{"compound": "Hf2O", "space_group": "P-3m1, no. 164", "method": "hybrid DFT (HSE06)", "cell volume per atom [Å³/atom]": 15}
{"compound": "In2Se (diindium selenide)", "space_group": "P63/mmc, no. 194", "method": "WC", "remark": "doubtful: it includes the strain energy of another functional's geometry", "ΔE (vs. Pnnm phase) [meV/atom]": -57.43}
{"compound": "CaMg6Lu", "space_group": "P-6m2", "method": "DFT (r2SCAN)", "calculated VBM–CBM gap [eV]": 0.0}
{"compound": "Au6LaSi2", "space_group": "P4/mmm, no. 123", "system": "under biaxial strain of -0.8% in the (001) plane", "method": "DFT (r2SCAN)", "relative change in the (001) interplanar spacing [%]": 1.316}